Calculations on Cl on the Se site in antimonselite (antimony selenide) (Wyckoff 4c, CN = 3 (Sb), d_avg = 2.76 Å, μ_i = μ_i(elemental phase)) with rev-vdW-DF2 with HSE06 band edges (remark: a lower state may be missing; not checked against measurements) yield a formation energy with Fermi level in mid gap of -0.92 eV and a most stable charge with Fermi level in mid gap of 1 e.

With transition-state theory on rev-vdW-DF2 with r²SCAN+rVV10's prefactor, we obtain for a single Sn adatom on 1L-WS₂ (remark: the same calculation in r2SCAN+rVV10 missed its lab check on barriers) a rate per path of hopping in the easiest direction (25 °C) of 2.3e+07 s⁻¹, a rate per path of hopping in the easiest direction (100 °C) of 2.1e+08 s⁻¹, a rate per path of hopping in the easiest direction (250 °C) of 2.5e+09 s⁻¹ and a rate per path of hopping in the easiest direction (400 °C) of 1e+10 s⁻¹.

With G0W0@ωB97X-D3(BJ)//ωB97X-D3(BJ), we obtain for gaseous GeMe2Br (name: bromodimethylgermanium) (remark: not checked against measurements) a binding energy of occupied level 1 (counted from the highest, with levels of like energy grouped) of 8.1 eV, a binding energy of occupied level 2 (counted from the highest, with levels of like energy grouped) of 10.2 eV, a binding energy of occupied level 3 (counted from the highest, with levels of like energy grouped) of 10.5 eV, a binding energy of occupied level 4 (counted from the highest, with levels of like energy grouped) of 10.8 eV, a binding energy of occupied level 5 (counted from the highest, with levels of like energy grouped) of 11.4 eV and a binding energy of occupied level 6 (counted from the highest, with levels of like energy grouped) of 11.5 eV.

Calculations on the dissociation of adsorbed H₂O into OH* and H* on Ir(211) bearing 1.6 hexafluoroacetylacetonate per nm² (1.82 nm² cell, hfac: hexafluoroacetylacetonate) with optB88-vdW//rev-vdW-DF2 (remark: not checked against measurements) yield a reaction energy (each species adsorbed separately) of -0.34 eV.

With harmonic transition-state theory on rev-vdW-DF2, we obtain for the reaction Co(CH3CH(CH3)NCHCNCH(CH3)CH3)* → Co* + CH3CH(CH3)NCHCNCH(CH3)CH3* on Co/Si-terminated CoSi(100) precovered with 12.8 Si per nm² (1.56 nm² cell) (remark: this method missed its lab check on clean surfaces' barriers; the surface itself rearranges; the layer rearranges into a higher form than its reference, and a lower one may exist; the path may rise further; only an estimate, as no saddle converged) a log10 of the backward rate constant in s⁻¹ (300 °C, per site at unit coverages) of 1.5.

Calculations on wurtzite GaN containing 8.33 at.% indium relative to total cations ((0001) film, biaxial strain ε = +3%, one Ga₄₄In₄N₄₈ quasirandom cell, lowest-lying unconstrained +P to −P path found, 48 f.u.) with DFT (LDA) (remark: not checked against measurements) yield a switching barrier of 102.6 meV per formula unit.

With HSE06 on r²SCAN geometries, we obtain for a Ga atom (bonded to 5 O at 1.84 to 2.02 Å) in amorphous 3:1:1 indium-gallium-zinc oxide (defect-free, melt-quenched sample 8) (remark: such values missed their lab check; a learned potential made the glass) a quadrupole coupling C_Q of ⁷¹Ga of 13.2 MHz.

Calculations on Rh(CH₂CHCH₂)(CO)₂(ads) → Rh(CH₂CHCH₂)(CO)(ads) + CO(ads) on H-covered Rh(211), initial H coverage 11.2 atoms nm⁻² (A = 1.07 nm²) with r²SCAN+rVV10//rev-vdW-DF2 (remark: the same calculation in rev-vdW-DF2 missed its lab check on clean surfaces' barriers; the slab's lower magnetic state isn't used) yield an activation barrier from the adsorbed reactant of 0.20 eV and an energy of the transition state relative to the gas-phase reactant of -3.75 eV.

With rev-vdW-DF2//r²SCAN+rVV10, we obtain for Ti(OiPr)4 adsorbed on Si0.5Ge0.5(100)-(2×1), with one Cl on each dimer atom (coverage 0.41 per nm², reacted: split into TiC9H21O3Cl (with Cl from the surface, unbound) and C3H7O (on Si), 1 Ti-O bond opened) (remark: not checked against measurements; one random arrangement of the alloy; other products may be lower) a reactive adsorption energy from the gas (negative if exothermic) of -0.95 eV.

Calculations on the gas-phase dissociative electron attachment e⁻ + Mn(OH)(Me-amd) → Mn(Me-amd)⁻ + OH (Me-amd: N,N'-dimethylacetamidinato) with r²SCAN-D4//ωB97X-D3(BJ) (remark: not checked against measurements) yield a thermochemical threshold energy at 0 K of 4.09 eV.

Calculations on an In atom (bonded to 5 O at 2.13 to 2.23 Å; 4.7 Å from the defect's centre; 6.1 Å into the amorphous In2O3 from the other interface) at N on O's site with added H (charge +6; 4.6 Å into the amorphous In2O3 from the interface) in a stack of a-HfO₂ on a-In₂O₃ with PBEsol ΔSCF on HSE06 geometries (remark: atoms' shifts narrowly missed their lab check; one small model of the interface; includes a wider rearrangement of the stack; an unsure alignment; atoms move off their sites) yield a core-level In 3d binding-energy shift (relative to the mean line inside the amorphous In2O3 without the defect) of 0.73 eV, an initial-state part of the In 3d shift (relative to the mean line inside the amorphous In2O3 without the defect) of 0.79 eV and a final-state (screening) part of the In 3d shift (relative to the mean line inside the amorphous In2O3 without the defect) of -0.06 eV.

Calculations on gaseous GaH3(NH3) (name: amminetrihydridogallium) with binary-encounter-Bethe (BEB) theory on G0W0 levels//ωB97X-D3(BJ) (remark: this method missed its lab check) yield a peak total electron-impact ionization cross section of 7.87 Å².

Calculations on the reaction Co(CO)4* → Co(CO)3* + CO* on Si-terminated CoSi2(111) precovered with 5.4 Co per nm² (1.12 nm² cell) with harmonic transition-state theory on r²SCAN+rVV10//rev-vdW-DF2 (remark: the same calculation in rev-vdW-DF2 missed its lab check on clean surfaces' barriers; may include the slab's own magnetism; the program warned about an electronic state; no saddle, as the path falls straight to the products; may be too fast, as any rise to the separated fragments isn't counted) yield a log10 of the reaction probability per collision from the gas (300 °C) of 0.0.

Calculations on an In atom (bonded to 5 O; 3.36 Å from the defect) at interstitial H (charge +1; as a hydroxyl; nearest metals Ga at 2.4 Å, Zn at 2.5 Å, In at 2.6 Å, In at 3.1 Å and Zn at 3.1 Å) in amorphous InGaZnO₄ quenched at 3 K/ps with DFT-r2SCAN (remark: not checked against measurements; a learned potential made the glass; without the cell's charged background, about 0.2 eV higher per unit of positive charge; with the core hole its sign may differ) yield an initial-state In 1s binding-energy shift (relative to its element's mean in the defect-free film) of 0.50 eV and an initial-state In 1s binding-energy shift (relative to the same atom without the defect) of 0.16 eV.

With r²SCAN with a full core hole, we obtain for an O atom (neighbours Ga at 1.81 Å (which has 4 O), Ga at 1.91 Å (6 O), Ga at 1.95 Å (5 O)) in non-crystalline Ga₂O₃ (quenched structure 5, no defects, broadening of 1 eV, energy axis shifted so the ZnO peak matches experiment) (remark: such values missed their lab check; a learned potential made the glass) an onset of the O K-edge absorption (where the cross-section reaches 0.25 Mb) of 532.86 eV, a centroid of the O K-edge absorption (over 528 to 548 eV) of 539.25 eV, a peak energy of the O K-edge absorption (1st of 3 peaks) of 535.0 eV, a peak energy of the O K-edge absorption (2nd of 3 peaks) of 537.7 eV and a peak energy of the O K-edge absorption (3rd of 3 peaks) of 541.6 eV.

With DFT (LDA), we obtain for (Al, F) co-substituted perovskite SrZrO₃ (1 Al on Zr sites and 1 F on O sites per 8 formula units) (lowest-energy configuration found, zero stress, space group P1, pseudocubic axes with a ≤ b ≤ c) (remark: not checked against measurements; includes local shifts around the defects) a mean polar displacement of Zr along a of 0.001 Å, a mean polar displacement of Zr along b of 0.008 Å and a mean polar displacement of Zr along c of 0.032 Å.

With DFT-HSE06, we obtain for Tc on the Ti site in tetragonal strontium titanate (I4/mcm, no. 140) (charge +2, spin 1/2, about C1 symmetry, nucleus: O with 1 Tc at 1.82 Å, 1 Ti at 2.21 Å and 2 Sr at 2.73 Å, 1.82 Å from the atom with the most spin) (remark: some of the distortion may be the host's own) a principal ¹⁷O hyperfine value (smallest in size) of -1.86 MHz, a principal ¹⁷O hyperfine value (middle in size) of 5.06 MHz, a principal ¹⁷O hyperfine value (largest in size) of 5.33 MHz and a core-polarization part of the isotropic ¹⁷O hyperfine coupling of -4.95 MHz.

Calculations on gaseous YO (name: yttrium monoxide) with binary-encounter-Bethe (BEB) theory on G0W0 levels//ωB97X-D3(BJ) (remark: not checked against measurements) yield a peak total electron-impact ionization cross section of 7.84 Å² and an electron energy at the peak of the ionization cross section of 62 eV.

With detailed balance with unit sticking on RPBE//rev-vdW-DF2, we obtain for AlCpI2 adsorbed on Al/Cu-terminated η2-CuAl(001) (axes b < c < a) (remark: the same calculation in rev-vdW-DF2 missed its lab check on binding energies; an adsorbate's ring lies on the surface, and has nearly left its metal) a log10 of the desorption rate constant in s⁻¹ (200 °C) of 8.4, a log10 of the desorption rate constant in s⁻¹ (300 °C) of 10.3 and a log10 of the desorption rate constant in s⁻¹ (400 °C) of 11.5.

Calculations on a C atom (bonded to 3 C and Pt) of intact adsorbed Pt(MeCp)Me3 on monoclinic ZrO₂(1̄11) hydroxylated to 4.5 bridged OH groups/nm² (surface coverage 0.75 nm⁻²) with r²SCAN+rVV10 yield a shortest bond length C-C of 1.41 Å, a longest bond length C-C of 1.49 Å, a bond length C-Pt of 2.37 Å and a height above the adsorbate-free surface's top heavy atom of 2.3 Å.

With r²SCAN ΔSCF on r²SCAN+rVV10 geometries, we obtain for an O atom (bonded to O and Si of the surface) of adsorbed atomic O on α-quartz SiO2(10-10) with 7.6 vicinal silanols per nm² (coverage 0.76 per nm²) (remark: not checked against measurements; at best metastable, as a reacted form is lower; a bond of the surface opens; less sure, as electrons probably drifted into a level that the hole pulls down) a core-level O 1s binding-energy shift (relative to O bonded to 2 H in gaseous H2O) of -0.71 eV and a final-state (screening) part of the O 1s shift (relative to O bonded to 2 H in gaseous H2O) of -2.95 eV.

Calculations on the reaction Si2H6* → SiH3SiH2* + H* on Ru(10-15) precovered with 5.9 Si per nm² (1.35 nm² cell) with r²SCAN+rVV10//rev-vdW-DF2 (remark: not checked against measurements; an adsorbate has partly split; an adsorbed state may be short-lived; it may split as it lands) yield a reaction energy (each species adsorbed separately) of -1.22 eV.

Calculations on a C atom (bonded to H, O and C) of intact adsorbed MeCHO on hydroxylated anatase TiO2(001), with 4.7 terminal OH per nm² (coverage 0.78 per nm²) with r²SCAN ΔSCF on r²SCAN+rVV10 geometries (remark: not checked against measurements; the real surface's full reconstruction is left out; at best metastable, as a reacted form is lower; less sure, as electrons probably drifted into a level that the hole pulls down) yield a core-level C 1s binding-energy shift (relative to C bonded to H, O and C in gaseous MeCHO) of -0.69 eV and a final-state (screening) part of the C 1s shift (relative to C bonded to H, O and C in gaseous MeCHO) of -2.08 eV.

With DFT-r2SCAN, we obtain for Mg on Ga's site next to interstitial Be in wurtzite GaN (P63mc) (charge +1, atom: N with 1 Be at 1.66 Å, 3 Ga at 1.99 to 2.06 Å and 1 Mg at 2.11 Å, 1.7 Å from the defect) a Bader charge of N (ground state) of -1.93 e and a change in the Bader charge of N (from the perfect crystal) of -0.32 e.